Simulation summary

When tetragonal Rb3Mn2Br7(100) (space group I4/mmm) (t_film = 7.9 Å) is calculated with HSE06 (remark: not the ground state), the total magnetic moment per atom is 0.83 μB/atom.